First-principles data

When CH3CH(CH3)OH* → CH3C(CH3)OH* + H* on Ru(0001) with 1.9 chd per nm² (1.59 nm² cell, chd: 1,3-cyclohexadiene) is calculated with r2SCAN+rVV10//rev-vdW-DF2 (remark: the same calculation in rev-vdW-DF2 missed its lab check on clean surfaces' barriers; the clean surface's cell may differ in width), the TS energy shift, covered minus clean surface, gas-referenced is 0.32 eV.